Simulation summary

Ga₃InN₂As₂ (space group No. 35), V_Ga× (site 2 of 2), relative to the pure elements, supercell of 32 atoms; PBEsol; formation energy 0.25 eV
PdIrGe₂ (space group No. 31), Bᵢ×, relative to the pure elements, supercell of 32 atoms; r2SCAN+SOC (remark: doubtful: it includes the strain energy of another functional's geometry); formation energy 1.99 eV
Nb₂Hf₂CN₂ (space group No. 44), V_Nb× (5-fold site), relative to the pure elements, supercell of 35 atoms; BEEF-vdW (remark: doubtful: it includes the strain energy of another functional's geometry); formation energy 3.55 eV
Al₂GaN₃ (space group No. 119), V_N× (next to 2 Al and 2 Ga), relative to the pure elements, supercell of 54 atoms; MACE-MPA-0 (machine-learned potential); formation energy 4.15 eV
Zn₅Pd₆Fe (space group No. 12), Pd_Zn× (next to 2 Fe, 8 Pd and 2 Zn), relative to the pure elements, supercell of 24 atoms; PBEsol; formation energy 0.49 eV
VNa₃Br₆ (space group No. 5), Vac_Br× (site 2 of 3), relative to the pure elements, supercell of 30 atoms; HSE06 (remark: doubtful: it includes the strain energy of another functional's geometry); formation energy 1.82 eV
Mg₅CaP₄ (space group No. 164), V_P× (next to 7 Mg), relative to the pure elements, supercell of 40 atoms; PET-OMat-S (machine-learned potential); formation energy 2.76 eV
Ni₂PdCa (space group No. 166), V_Ni×, relative to the pure elements, supercell of 36 atoms; HSE06 (remark: doubtful: it includes the strain energy of another functional's geometry); formation energy 1.00 eV